Simulation summary

La2TiFeO6 (space group P4/mmm) by GGA-PBEsol -> magnetic moment 0.31 μB/atom